Simulation summary

Co5Ni4 (space group I4/mmm)
functional: r2SCAN
bulk modulus: 224 GPa

TbHg3 (space group P63/mmc)
functional: r2SCAN
bulk modulus: 71 GPa

Mo2GaC (space group R3m)
functional: r2SCAN
bulk modulus: 210 GPa

L12 ZrPt3 (space group Pm-3m)
functional: r2SCAN
bulk modulus: 242 GPa

Cu3CdFe4O12 (space group Im-3)
functional: r2SCAN+U
bulk modulus: 204 GPa

YMn6Sn4Ge2 (space group P6/mmm)
functional: r2SCAN
bulk modulus: 66 GPa

SrNiTiS3 (space group P21/m)
functional: r2SCAN
bulk modulus: 72 GPa

ZnPd2PtO6 (space group Cmmm)
functional: r2SCAN
bulk modulus: 203 GPa